Relaxed structures from a DFT study of interstitial H in amorphous In-Ga-Mg oxide (In:Ga:Mg = 1:1:1)

They can include metastable forms and reference structures, such as a clean host or a free molecule. Learned potentials proposed many of the starting structures, and made any amorphous part.

A periodic cell (Ga22HIn22Mg22O88, charge +1), relaxed in r2SCAN:
155
Lattice="12.4633 0 0 0 12.4633 0 0 0 12.4633" pbc="T T T"
Mg 4.004 7.708 0.019
O 10.766 9.848 0.121
In 4.212 11.392 0.136
Mg 9.182 3.833 0.183
O 6.319 11.224 0.183
O 8.509 0.857 0.592
Ga 11.72 0.88 0.844
Mg 6.638 9.436 0.922
O 0.588 11.699 0.855
O 4.517 9.461 0.993
O 10.75 2.6 1.085
O 0.211 5.347 1.113
Mg 8.437 7.191 1.066
O 0.412 8.142 1.302
O 0.751 1.812 1.416
O 5.707 1.454 1.611
O 6.066 4.726 1.726
Mg 1.984 6.204 1.719
O 2.662 4.284 1.787
O 3.304 12.138 1.816
In 7.13 12.267 1.872
Mg 9.959 9.759 1.994
Ga 9.377 1.644 2.101
O 3.77 7.209 2.121
In 0.619 10.04 2.112
Ga 1.645 0.403 2.16
O 8.611 3.421 2.216
In 12.43 3.597 2.21
O 9.884 7.752 2.242
O 6.903 7.944 2.233
O 8.079 10.384 2.187
O 10.628 0.19 2.268
Mg 11.725 6.749 2.329
Ga 4.008 8.976 2.699
In 5.623 6.393 2.788
In 6.63 3.003 2.864
O 11.065 4.939 3.175
O 2.338 9.453 3.319
O 11.352 10.091 3.322
In 4.319 0.664 3.392
O 8.053 1.08 3.36
Mg 2.844 3.572 3.536
O 1.09 6.554 3.533
O 2.423 1.546 3.569
O 0.809 11.869 3.572
O 5.894 11.878 3.712
In 7.192 9.463 3.821
O 4.794 2.705 3.902
Ga 11.367 11.992 3.855
Ga 9.517 7.333 4.043
In 9.321 4.249 4.05
O 8.24 6.06 4.104
O 0.867 3.65 4.21
O 5.133 9.146 4.183
Ga 1.821 7.932 4.441
O 11.505 1.273 4.711
O 11.223 7.276 4.658
O 5.388 6.236 4.801
O 7.502 3.506 4.942
O 8.959 8.916 4.899
Mg 1.814 10.888 4.918
H 4.173 5.263 5.036
In 12.228 5.381 4.985
Mg 7.271 0.345 5.062
In 0.988 1.729 5.136
Mg 11.412 9.167 5.224
O 3.396 4.651 5.306
O 3.488 11.766 5.389
Mg 6.916 5.345 5.477
O 0.917 9.24 5.452
Mg 5.17 10.757 5.473
O 10.496 11.368 5.484
O 7.285 10.85 5.583
O 3.048 7.547 5.694
O 10.401 4.504 5.876
Mg 4.953 7.856 5.924
In 4.437 2.827 5.95
Ga 9.015 10.447 6.022
Mg 10.4 0.832 6.224
O 5.782 1.143 6.331
O 2.616 1.956 6.532
O 8.503 0.896 6.617
O 1.008 12.179 6.673
O 0.698 5.751 6.841
Ga 2.818 0.112 6.933
In 7.429 2.69 6.954
In 2.862 5.898 7.008
O 5.278 9.511 7.021
O 5.661 4.012 7.102
O 7.837 5.886 7.063
Ga 9.457 5.079 7.341
O 11.504 8.929 7.271
In 1.089 8.839 7.514
O 5.084 6.901 7.854
O 9.02 10.402 7.865
Ga 5.712 0.609 8.149
O 10.967 0.911 8.062
Mg 6.863 10.054 8.052
O 8.92 3.521 8.234
O 2.433 7.492 8.321
O 4.012 12.359 8.309
Ga 12.248 5.386 8.406
Ga 6.644 6.14 8.449
Ga 0.033 12.389 8.357
Mg 8.857 0.038 8.545
O 10.498 5.993 8.524
O 2.347 10.114 8.548
Mg 4.249 8.726 8.608
Ga 10.622 9.691 8.65
O 12.267 3.547 8.704
O 6.918 11.888 8.736
O 2.981 4.755 8.85
O 6.326 2.152 8.951
Mg 10.551 2.619 9.197
In 4.811 3.702 9.193
O 11.772 10.996 9.345
O 1.361 0.754 9.364
In 1.601 2.929 9.46
O 7.777 7.145 9.575
O 3.492 2.191 9.751
O 6.468 4.813 9.776
Mg 7.829 3.092 9.904
O 6.096 9.517 9.867
Ga 3.206 0.359 9.955
O 9.035 1.49 9.987
O 0.444 6.091 9.977
In 2.46 6.495 10.148
O 10.087 8.678 10.071
Ga 2.219 9.763 10.344
In 9.59 6.381 10.46
Mg 6.606 11.361 10.648
O 3.438 8.406 10.66
Ga 6.773 8.088 10.774
O 8.67 11.319 10.799
O 10.302 4.178 10.915
O 4.961 0.321 11.043
O 2.745 11.384 11.098
O 0.638 9.388 11.17
O 1.434 3.685 11.425
Ga 9.352 9.725 11.373
Mg 12.215 11.171 11.412
Ga 9.345 0.475 11.467
In 12.151 4.95 11.61
O 11.168 0.358 11.655
O 4.572 3.79 11.726
O 7.364 3.151 11.822
O 11.005 6.833 11.943
O 5.75 7.084 11.915
In 6.378 5.073 12.046
In 5.659 1.993 12.065
Ga 11.958 8.349 12.143
O 8.003 8.691 12.128
O 2.801 6.118 12.168
O 8.416 5.713 12.284
Ga 2.894 4.229 12.45

A periodic cell (Ga22HIn22Mg22O88, charge +1), relaxed in HSE06:
155
Lattice="12.4633 0 0 0 12.4633 0 0 0 12.4633" pbc="T T T"
Mg 4.009 7.698 0.006
O 10.755 9.845 0.123
In 4.221 11.394 0.132
Mg 9.181 3.84 0.181
O 6.314 11.227 0.194
O 8.517 0.852 0.599
Ga 11.712 0.884 0.86
Mg 6.637 9.439 0.924
O 0.584 11.697 0.869
O 4.508 9.462 0.982
O 10.745 2.606 1.093
O 0.208 5.346 1.116
Mg 8.424 7.191 1.074
O 0.393 8.156 1.306
O 0.734 1.813 1.443
O 5.728 1.472 1.607
O 6.093 4.743 1.734
Mg 1.984 6.2 1.726
O 2.675 4.303 1.791
O 3.309 12.182 1.778
In 7.136 12.269 1.874
Mg 9.954 9.747 2
Ga 9.37 1.648 2.101
O 3.775 7.21 2.113
In 0.608 10.041 2.116
Ga 1.643 0.403 2.159
O 8.617 3.423 2.23
In 12.413 3.604 2.206
O 9.881 7.745 2.244
O 6.894 7.945 2.234
O 8.075 10.385 2.192
O 10.636 0.216 2.296
Mg 11.73 6.751 2.326
Ga 4.007 8.974 2.687
In 5.615 6.397 2.784
In 6.638 3.018 2.862
O 11.064 4.945 3.183
In 4.339 0.7 3.329
O 2.334 9.443 3.307
O 11.351 10.096 3.322
O 8.042 1.086 3.353
Mg 2.835 3.576 3.528
O 1.082 6.563 3.533
O 2.436 1.541 3.565
O 0.817 11.86 3.57
O 5.874 11.9 3.694
In 7.188 9.457 3.814
O 4.799 2.716 3.886
Ga 11.375 11.993 3.866
In 9.315 4.269 4.05
Ga 9.527 7.344 4.049
O 8.255 6.072 4.115
O 0.858 3.649 4.192
O 5.136 9.151 4.164
Ga 1.827 7.931 4.44
O 11.224 7.285 4.675
O 11.538 1.25 4.752
O 5.4 6.24 4.79
O 7.503 3.519 4.941
O 8.937 8.913 4.897
Mg 1.83 10.876 4.899
H 4.166 5.252 5.038
In 12.216 5.382 4.978
Mg 7.262 0.347 5.05
In 1.004 1.742 5.122
Mg 11.43 9.173 5.236
O 3.4 4.643 5.306
O 3.482 11.73 5.409
Mg 6.926 5.359 5.47
O 0.936 9.238 5.459
Mg 5.17 10.752 5.461
O 7.283 10.856 5.544
O 10.484 11.36 5.475
O 3.055 7.517 5.679
In 4.438 2.809 5.924
O 10.388 4.514 5.868
Mg 4.954 7.843 5.926
Ga 9.001 10.446 6.011
Mg 10.402 0.811 6.234
O 5.786 1.141 6.322
O 2.625 1.937 6.495
O 8.5 0.903 6.609
O 1.013 12.168 6.72
O 0.684 5.683 6.832
Ga 2.819 0.099 6.926
In 7.424 2.691 6.941
In 2.823 5.885 6.993
O 5.289 9.507 7.013
O 5.641 3.98 7.093
O 7.827 5.869 7.073
Ga 9.45 5.071 7.341
O 11.523 8.956 7.282
In 1.095 8.878 7.522
O 5.096 6.914 7.863
O 9.014 10.406 7.851
Ga 5.715 0.606 8.135
O 10.962 0.905 8.068
Mg 6.851 10.05 8.072
O 8.911 3.51 8.224
O 2.399 7.478 8.295
O 4.008 12.39 8.311
Ga 12.244 5.353 8.409
Ga 0.038 12.404 8.378
Mg 8.842 0.05 8.535
O 10.499 5.964 8.532
Ga 6.643 6.141 8.46
Mg 4.229 8.712 8.583
Ga 10.617 9.71 8.649
O 2.38 10.089 8.563
O 12.27 3.521 8.729
O 6.912 11.885 8.739
O 2.989 4.761 8.839
O 6.327 2.147 8.93
Mg 10.542 2.608 9.182
In 4.808 3.694 9.155
O 1.359 0.762 9.405
O 11.771 11.005 9.354
In 1.593 2.926 9.507
O 7.783 7.114 9.602
O 3.491 2.21 9.758
O 6.442 4.802 9.769
Mg 7.815 3.079 9.894
O 6.119 9.516 9.883
Ga 3.215 0.372 9.961
O 9.037 1.489 9.991
O 0.463 6.054 9.968
In 2.465 6.488 10.127
O 10.07 8.696 10.061
Ga 2.232 9.76 10.358
In 9.598 6.365 10.468
O 3.432 8.383 10.644
Mg 6.612 11.363 10.656
Ga 6.783 8.081 10.782
O 8.664 11.322 10.818
O 10.314 4.202 10.936
O 4.966 0.34 11.06
O 2.78 11.377 11.091
O 0.645 9.405 11.18
Ga 9.345 9.725 11.375
Mg 12.207 11.175 11.419
Ga 9.345 0.475 11.47
O 1.434 3.687 11.451
In 12.162 4.962 11.613
O 11.163 0.354 11.677
O 7.36 3.152 11.812
O 4.577 3.792 11.76
O 11.029 6.845 11.909
O 5.753 7.073 11.91
In 6.383 5.071 12.045
In 5.652 2.008 12.07
Ga 11.957 8.366 12.146
O 8 8.693 12.136
O 2.792 6.123 12.152
O 8.415 5.717 12.292
Ga 2.901 4.243 12.456

A periodic cell (Ga22In22Mg22O88), relaxed in r2SCAN:
154
Lattice="12.4633 0 0 0 12.4633 0 0 0 12.4633" pbc="T T T"
Mg 4.002 7.703 0
O 10.754 9.855 0.126
In 4.205 11.402 0.141
Mg 9.197 3.837 0.188
O 6.318 11.232 0.204
O 8.505 0.831 0.606
Ga 11.727 0.875 0.848
O 0.587 11.714 0.848
Mg 6.634 9.441 0.933
O 4.502 9.463 0.963
O 10.742 2.598 1.078
O 0.224 5.344 1.09
Mg 8.413 7.182 1.088
O 0.399 8.153 1.296
O 0.753 1.822 1.405
O 5.724 1.471 1.617
O 6.073 4.748 1.734
Mg 1.992 6.197 1.7
O 2.679 4.287 1.791
O 3.309 12.185 1.813
In 7.116 12.262 1.914
Mg 9.939 9.766 2.001
Ga 9.37 1.639 2.101
O 3.755 7.222 2.105
In 0.603 10.055 2.106
Ga 1.647 0.432 2.182
O 8.61 3.415 2.217
In 12.409 3.603 2.192
O 9.881 7.762 2.233
O 6.875 7.926 2.216
O 8.053 10.369 2.227
O 10.642 0.206 2.284
Mg 11.727 6.75 2.297
Ga 3.998 8.995 2.676
In 5.572 6.381 2.826
In 6.629 3.023 2.881
O 11.051 4.97 3.147
O 2.323 9.461 3.285
O 11.338 10.105 3.322
In 4.309 0.725 3.401
O 8.075 1.076 3.379
O 1.098 6.547 3.503
O 2.409 1.585 3.588
Mg 2.829 3.663 3.599
O 0.814 11.862 3.56
O 5.877 11.954 3.746
In 7.183 9.364 3.843
O 4.809 2.736 3.917
Ga 11.379 12.002 3.869
Ga 9.551 7.325 4.038
In 9.341 4.236 4.052
O 8.297 6.045 4.096
O 5.104 9.235 4.143
O 0.789 3.653 4.173
Ga 1.827 7.936 4.398
O 11.251 7.293 4.649
O 11.539 1.264 4.745
O 5.586 6.485 4.818
O 7.516 3.526 4.947
O 8.973 8.899 4.912
Mg 1.791 10.892 4.937
In 12.241 5.398 4.973
Mg 7.259 0.353 5.072
In 1.006 1.795 5.178
Mg 11.409 9.178 5.232
O 3.166 4.457 5.408
O 0.908 9.225 5.419
Mg 5.165 10.793 5.447
O 3.467 11.761 5.394
Mg 6.94 5.385 5.478
O 10.493 11.368 5.49
O 7.282 10.84 5.565
O 3.041 7.582 5.671
O 10.435 4.487 5.874
Mg 4.944 7.905 5.945
In 4.378 2.888 5.973
Ga 9.007 10.447 6.015
Mg 10.398 0.831 6.232
O 5.761 1.177 6.35
O 8.497 0.898 6.622
O 2.58 1.89 6.611
O 0.996 12.093 6.699
O 0.67 5.87 6.832
In 2.901 5.831 6.888
Ga 2.8 0.058 6.958
In 7.41 2.698 6.952
O 5.257 9.559 7.019
O 5.68 4.025 7.128
O 7.876 5.869 7.074
Ga 9.485 5.053 7.341
O 11.53 8.922 7.277
In 1.127 8.706 7.45
O 5.153 6.95 7.883
O 9.025 10.396 7.861
Mg 6.85 10.066 8.049
O 10.982 0.916 8.062
Ga 5.697 0.613 8.154
O 8.936 3.498 8.23
O 2.521 7.417 8.263
O 4.014 12.319 8.328
Ga 12.266 5.409 8.391
Ga 0.035 12.363 8.354
Mg 8.853 0.037 8.549
O 10.507 5.982 8.533
Ga 6.678 6.136 8.452
O 2.315 10.042 8.525
Mg 4.253 8.712 8.604
Ga 10.639 9.684 8.646
O 12.286 3.565 8.684
O 6.915 11.895 8.74
O 2.998 4.722 8.832
O 6.33 2.142 8.977
Mg 10.57 2.614 9.191
In 4.829 3.7 9.197
O 1.357 0.741 9.373
In 1.629 2.924 9.417
O 11.736 11.011 9.37
O 7.802 7.142 9.591
O 3.509 2.174 9.753
O 6.494 4.808 9.786
Mg 7.841 3.088 9.904
O 6.109 9.523 9.873
Ga 3.204 0.35 9.959
O 9.047 1.487 9.994
O 0.474 6.112 9.96
In 2.509 6.454 10.102
O 10.099 8.68 10.077
Ga 2.206 9.743 10.324
In 9.6 6.373 10.467
O 3.431 8.389 10.641
Mg 6.602 11.363 10.658
Ga 6.779 8.087 10.771
O 8.661 11.319 10.804
O 10.321 4.178 10.916
O 4.965 0.316 11.055
O 2.755 11.361 11.083
O 0.635 9.405 11.18
O 1.454 3.679 11.399
Ga 9.348 9.724 11.371
Mg 12.213 11.183 11.41
Ga 9.34 0.472 11.476
In 12.183 4.955 11.581
O 11.162 0.363 11.661
O 4.586 3.781 11.73
O 7.383 3.149 11.827
O 11.025 6.829 11.933
O 5.746 7.075 11.894
In 5.679 1.986 12.069
In 6.388 5.072 12.053
O 2.811 6.105 12.145
Ga 11.951 8.36 12.136
O 7.999 8.693 12.135
O 8.427 5.712 12.295
Ga 2.903 4.218 12.45

A periodic cell (Ga22In22Mg22O88), relaxed in HSE06:
154
Lattice="12.4633 0 0 0 12.4633 0 0 0 12.4633" pbc="T T T"
O 10.745 9.854 0.125
In 4.215 11.406 0.141
Mg 9.196 3.843 0.186
O 6.313 11.238 0.216
O 8.515 0.829 0.613
Ga 11.719 0.878 0.864
Mg 6.636 9.447 0.932
O 0.583 11.71 0.864
O 4.492 9.464 0.95
O 10.738 2.603 1.088
O 0.218 5.348 1.091
Mg 8.408 7.189 1.088
O 0.382 8.17 1.3
O 0.737 1.821 1.427
O 5.744 1.489 1.612
O 6.092 4.766 1.744
Mg 1.991 6.196 1.706
O 2.685 4.306 1.793
O 3.314 12.222 1.78
In 7.124 12.267 1.914
Mg 9.939 9.759 2.007
Ga 9.365 1.643 2.103
O 3.763 7.221 2.097
In 0.597 10.057 2.114
Ga 1.646 0.431 2.18
O 8.613 3.417 2.228
In 12.396 3.613 2.182
O 9.882 7.76 2.233
O 6.875 7.934 2.213
O 8.054 10.375 2.228
O 10.651 0.233 2.314
Mg 11.733 6.755 2.299
Ga 3.995 8.994 2.662
In 5.576 6.396 2.821
In 6.634 3.04 2.877
O 11.047 4.977 3.149
In 4.328 0.758 3.345
O 2.319 9.449 3.276
O 11.342 10.11 3.324
O 8.066 1.082 3.373
O 1.087 6.557 3.503
O 2.424 1.583 3.577
Mg 2.824 3.671 3.59
O 0.824 11.854 3.56
O 5.862 11.972 3.725
In 7.178 9.371 3.831
O 4.819 2.744 3.903
Ga 11.391 12.002 3.882
In 9.332 4.258 4.046
Ga 9.556 7.341 4.039
O 0.777 3.657 4.148
O 8.31 6.059 4.103
O 5.109 9.242 4.117
Ga 1.837 7.93 4.401
O 11.248 7.301 4.664
O 11.579 1.237 4.793
O 5.611 6.498 4.804
O 7.515 3.541 4.944
O 8.948 8.9 4.905
Mg 1.803 10.88 4.926
In 12.221 5.395 4.961
Mg 7.25 0.355 5.061
In 1.027 1.822 5.154
Mg 11.431 9.181 5.246
O 3.157 4.433 5.405
O 0.931 9.217 5.433
Mg 5.162 10.783 5.434
O 3.463 11.725 5.409
Mg 6.953 5.4 5.47
O 7.28 10.849 5.53
O 10.483 11.359 5.482
O 3.059 7.536 5.646
In 4.375 2.873 5.949
O 10.414 4.495 5.863
Mg 4.948 7.881 5.959
Ga 8.992 10.447 6.003
Mg 10.403 0.808 6.244
O 5.766 1.177 6.34
O 8.497 0.906 6.614
O 2.584 1.862 6.568
O 0.649 5.776 6.819
O 1.008 12.044 6.758
In 7.403 2.699 6.936
In 2.84 5.809 6.867
Ga 2.801 0.039 6.95
O 5.266 9.552 7.011
O 5.659 3.994 7.117
O 7.865 5.855 7.086
Ga 9.476 5.044 7.34
O 11.55 8.947 7.292
In 1.132 8.769 7.473
O 9.02 10.401 7.847
O 5.165 6.966 7.904
Ga 5.702 0.612 8.138
O 10.978 0.903 8.071
Mg 6.834 10.061 8.069
O 8.924 3.487 8.221
O 2.475 7.401 8.23
O 4.012 12.348 8.327
Ga 12.258 5.371 8.394
Ga 0.043 12.371 8.378
Mg 8.837 0.049 8.538
O 10.505 5.951 8.539
Ga 6.678 6.139 8.466
Mg 4.228 8.702 8.582
Ga 10.63 9.704 8.647
O 2.369 10.017 8.552
O 12.287 3.535 8.716
O 6.91 11.893 8.74
O 2.998 4.724 8.826
O 6.328 2.139 8.957
Mg 10.56 2.599 9.177
In 4.825 3.695 9.16
O 1.359 0.75 9.408
O 11.739 11.014 9.382
In 1.621 2.922 9.472
O 7.808 7.115 9.618
O 3.508 2.191 9.763
O 6.468 4.798 9.78
Mg 7.825 3.077 9.894
O 0.488 6.074 9.949
O 6.129 9.525 9.89
Ga 3.215 0.361 9.962
O 9.048 1.487 9.997
In 2.51 6.449 10.078
O 10.079 8.698 10.066
Ga 2.226 9.74 10.351
In 9.607 6.36 10.473
O 3.427 8.362 10.626
Mg 6.605 11.367 10.664
Ga 6.786 8.082 10.778
O 8.654 11.324 10.821
O 10.331 4.203 10.939
O 4.972 0.335 11.072
O 2.79 11.357 11.081
O 0.644 9.418 11.191
O 1.45 3.68 11.429
Ga 9.34 9.726 11.371
Mg 12.201 11.182 11.42
Ga 9.34 0.472 11.479
In 12.19 4.969 11.584
O 11.156 0.357 11.684
O 7.378 3.151 11.818
O 4.59 3.785 11.764
O 11.045 6.844 11.899
O 5.753 7.065 11.892
In 5.67 2.003 12.073
In 6.393 5.07 12.055
O 2.801 6.109 12.127
Ga 11.95 8.377 12.142
O 7.997 8.697 12.14
O 8.426 5.715 12.304
Ga 2.908 4.235 12.456
Mg 4.008 7.689 12.45

A periodic cell (Ga22HIn22Mg22O88, charge +1), relaxed in r2SCAN:
155
Lattice="12.4633 0 0 0 12.4633 0 0 0 12.4633" pbc="T T T"
Mg 4.001 7.717 0.008
O 10.768 9.859 0.129
Mg 9.189 3.835 0.185
O 6.314 11.222 0.177
In 4.208 11.407 0.151
O 8.515 0.859 0.591
Ga 11.725 0.88 0.852
Mg 6.636 9.441 0.917
O 0.592 11.715 0.857
O 4.513 9.465 1.003
O 10.745 2.601 1.09
O 0.22 5.345 1.114
Mg 8.449 7.211 1.053
O 0.412 8.155 1.304
O 0.75 1.826 1.421
O 5.706 1.448 1.596
O 6.072 4.711 1.714
Mg 1.981 6.207 1.723
O 2.689 4.305 1.797
O 3.303 12.153 1.832
In 7.123 12.275 1.859
Mg 9.963 9.77 2.002
Ga 9.375 1.643 2.104
O 3.782 7.206 2.133
In 0.627 10.055 2.115
Ga 1.648 0.428 2.178
O 8.603 3.419 2.212
In 12.407 3.603 2.215
O 6.91 7.961 2.237
O 8.082 10.396 2.176
O 10.633 0.196 2.28
Mg 11.71 6.758 2.305
O 9.873 7.762 2.252
In 5.65 6.398 2.722
Ga 4.015 8.977 2.712
In 6.628 2.982 2.861
O 11.031 4.968 3.152
O 2.346 9.459 3.32
O 11.358 10.094 3.33
In 4.306 0.658 3.431
O 8.045 1.075 3.357
O 1.061 6.572 3.526
O 2.416 1.576 3.584
Mg 2.846 3.631 3.576
O 0.817 11.867 3.572
O 5.892 11.853 3.705
In 7.184 9.518 3.82
O 4.816 2.681 3.905
Ga 11.378 11.995 3.864
In 9.295 4.279 4.036
Ga 9.478 7.344 4.049
O 8.171 6.082 4.114
O 0.829 3.675 4.202
O 5.147 9.116 4.204
Ga 1.822 7.938 4.428
O 11.524 1.27 4.726
O 11.175 7.281 4.685
O 5.352 6.184 4.783
O 7.513 3.497 4.938
H 4.519 5.583 4.944
O 8.934 8.936 4.896
In 12.196 5.402 4.973
Mg 1.794 10.901 4.95
Mg 7.265 0.353 5.066
In 0.994 1.774 5.151
Mg 11.413 9.167 5.234
O 3.393 4.616 5.316
O 3.488 11.783 5.373
Mg 6.9 5.296 5.534
O 0.921 9.228 5.457
Mg 5.163 10.769 5.477
O 10.498 11.368 5.49
O 3.07 7.526 5.648
O 7.277 10.866 5.609
O 10.387 4.505 5.859
In 4.42 2.882 5.951
Mg 4.94 7.895 5.973
Ga 9.013 10.457 6.031
Mg 10.409 0.831 6.23
O 5.771 1.165 6.331
O 8.509 0.888 6.618
O 2.607 1.953 6.56
O 1.021 12.146 6.684
O 0.654 5.792 6.832
Ga 2.823 0.118 6.934
In 2.815 5.833 6.922
In 7.441 2.677 6.953
O 5.251 9.553 7.033
O 5.722 4.045 7.076
O 7.868 5.921 7.058
Ga 9.469 5.083 7.337
O 11.513 8.928 7.281
In 1.097 8.787 7.513
O 5.158 6.951 7.84
O 9.024 10.404 7.874
Mg 6.854 10.072 8.049
Ga 5.705 0.618 8.143
O 10.987 0.918 8.062
O 8.931 3.524 8.229
O 2.481 7.444 8.269
O 4.015 12.345 8.308
Ga 12.248 5.394 8.412
Ga 0.047 12.383 8.358
O 10.5 5.994 8.532
Ga 6.684 6.163 8.454
O 2.344 10.076 8.548
Mg 8.86 0.033 8.554
Mg 4.253 8.727 8.619
O 12.282 3.556 8.704
Ga 10.633 9.695 8.657
O 6.916 11.902 8.739
O 2.991 4.742 8.823
O 6.328 2.164 8.942
Mg 10.565 2.62 9.192
In 4.826 3.717 9.176
O 1.372 0.753 9.37
In 1.621 2.929 9.45
O 11.769 11.006 9.357
O 7.803 7.152 9.599
O 3.515 2.192 9.737
O 6.479 4.827 9.77
Mg 7.838 3.095 9.896
O 6.103 9.522 9.868
Ga 3.217 0.36 9.956
O 9.045 1.496 9.983
O 0.457 6.112 9.973
In 2.485 6.477 10.116
O 10.108 8.685 10.086
Ga 2.222 9.76 10.346
In 9.609 6.382 10.472
O 3.443 8.396 10.643
Mg 6.603 11.369 10.648
Ga 6.782 8.099 10.778
O 8.671 11.329 10.796
O 10.319 4.189 10.921
O 4.962 0.327 11.047
O 2.758 11.379 11.097
O 0.646 9.403 11.181
O 1.456 3.696 11.415
Ga 9.36 9.739 11.375
Mg 12.225 11.186 11.415
Ga 9.351 0.484 11.466
In 12.174 4.958 11.606
O 11.172 0.368 11.659
O 4.579 3.806 11.716
O 7.372 3.155 11.812
O 5.762 7.097 11.933
In 6.391 5.078 12.03
O 11.017 6.838 11.96
In 5.658 2.005 12.057
Ga 11.961 8.364 12.143
O 8.011 8.704 12.13
O 2.804 6.129 12.156
O 8.423 5.717 12.292
Ga 2.906 4.242 12.458

A periodic cell (Ga22HIn22Mg22O88, charge +1), relaxed in HSE06:
155
Lattice="12.4633 0 0 0 12.4633 0 0 0 12.4633" pbc="T T T"
Ga 2.914 4.258 -0.001
O 10.756 9.855 0.131
Mg 9.188 3.843 0.185
O 6.307 11.225 0.189
In 4.217 11.413 0.152
O 8.521 0.851 0.598
Ga 11.716 0.882 0.867
Mg 6.633 9.444 0.921
O 0.586 11.712 0.873
O 4.503 9.467 0.994
O 10.738 2.606 1.097
O 0.217 5.344 1.115
Mg 8.434 7.211 1.062
O 0.393 8.171 1.309
O 0.73 1.827 1.445
O 5.725 1.461 1.592
O 6.098 4.725 1.722
Mg 1.978 6.205 1.73
O 2.707 4.329 1.799
O 3.308 12.192 1.804
In 7.126 12.276 1.86
Mg 9.959 9.758 2.009
Ga 9.366 1.647 2.104
O 3.784 7.209 2.126
In 0.618 10.057 2.124
Ga 1.645 0.429 2.178
O 8.605 3.418 2.226
In 12.385 3.611 2.206
O 6.897 7.959 2.239
O 8.076 10.396 2.183
O 10.639 0.224 2.31
Mg 11.711 6.76 2.298
O 9.867 7.755 2.257
In 5.637 6.4 2.709
Ga 4.012 8.977 2.702
In 6.632 2.99 2.858
O 11.024 4.977 3.156
O 2.341 9.45 3.309
O 11.357 10.1 3.332
In 4.315 0.679 3.394
O 8.033 1.079 3.351
O 1.049 6.585 3.525
O 2.424 1.576 3.577
Mg 2.839 3.64 3.567
O 0.823 11.859 3.571
O 5.875 11.868 3.689
In 7.178 9.514 3.814
O 4.823 2.681 3.892
Ga 11.386 11.997 3.876
In 9.284 4.299 4.034
O 8.182 6.093 4.129
Ga 9.484 7.354 4.058
O 0.814 3.682 4.176
O 5.148 9.12 4.189
Ga 1.828 7.939 4.426
O 11.171 7.29 4.708
O 11.559 1.246 4.77
O 5.359 6.182 4.77
O 7.513 3.508 4.937
H 4.535 5.597 4.933
O 8.909 8.933 4.894
In 12.179 5.405 4.963
Mg 1.797 10.902 4.95
Mg 7.257 0.355 5.055
In 1.008 1.803 5.131
Mg 11.431 9.171 5.247
O 3.387 4.6 5.314
O 3.485 11.766 5.377
Mg 6.905 5.302 5.533
O 0.94 9.225 5.465
Mg 5.162 10.768 5.464
O 10.488 11.36 5.482
O 3.08 7.493 5.626
O 7.275 10.872 5.576
O 10.372 4.514 5.848
In 4.418 2.874 5.926
Mg 4.935 7.894 5.979
Ga 9 10.456 6.022
Mg 10.412 0.809 6.241
O 5.774 1.167 6.322
O 2.61 1.936 6.521
O 8.508 0.893 6.612
O 1.037 12.106 6.731
O 0.64 5.713 6.82
Ga 2.827 0.111 6.924
In 7.437 2.678 6.938
In 2.775 5.814 6.898
O 5.254 9.557 7.026
O 5.706 4.02 7.065
O 7.86 5.903 7.07
Ga 9.465 5.073 7.337
O 11.535 8.953 7.294
In 1.106 8.829 7.525
O 5.18 6.975 7.849
O 9.021 10.408 7.861
Ga 5.711 0.616 8.128
O 10.991 0.907 8.065
Mg 6.839 10.07 8.067
O 8.925 3.511 8.218
O 2.448 7.428 8.237
O 4.014 12.375 8.306
Ga 12.246 5.36 8.413
Ga 0.058 12.388 8.375
Mg 8.844 0.04 8.544
O 10.502 5.963 8.539
Ga 6.687 6.166 8.466
Mg 4.235 8.719 8.601
O 2.382 10.048 8.569
O 12.287 3.529 8.732
Ga 10.629 9.712 8.658
O 6.91 11.899 8.742
O 3.001 4.747 8.81
O 6.331 2.161 8.918
In 4.826 3.711 9.138
Mg 10.56 2.602 9.172
O 1.376 0.76 9.401
O 11.773 11.012 9.366
In 1.618 2.925 9.494
O 7.811 7.122 9.628
O 3.516 2.209 9.741
O 6.455 4.819 9.763
Mg 7.828 3.081 9.885
O 6.124 9.52 9.883
Ga 3.23 0.372 9.959
O 9.05 1.492 9.985
O 0.476 6.075 9.961
In 2.491 6.471 10.091
O 10.092 8.703 10.077
Ga 2.237 9.758 10.366
In 9.618 6.365 10.481
O 3.439 8.374 10.628
Mg 6.607 11.37 10.656
Ga 6.792 8.092 10.787
O 8.664 11.331 10.814
O 10.33 4.215 10.945
O 4.968 0.347 11.063
O 2.795 11.374 11.092
O 0.654 9.419 11.194
O 1.457 3.697 11.44
Ga 9.352 9.738 11.377
Mg 12.216 11.189 11.423
Ga 9.351 0.482 11.469
In 12.187 4.97 11.607
O 11.166 0.362 11.681
O 4.586 3.807 11.749
O 7.369 3.155 11.8
O 11.041 6.85 11.928
O 5.766 7.086 11.929
In 6.397 5.074 12.026
In 5.653 2.02 12.065
O 2.796 6.134 12.136
Ga 11.961 8.38 12.148
O 8.007 8.706 12.139
O 8.421 5.721 12.303
Mg 4.005 7.707 12.457
